Compound	Symmetry	Method	Energy relative to the composition-weighted average of Cu$_2$ZnSnS$_4$ and Cu$_2$ZnSnSe$_4$ in their I$\bar{4}$ forms [meV/atom]
Cu$_2$ZnSnSeS$_3$	P1	PET-OMAD-S+D3(BJ) (machine-learned potential)	1.859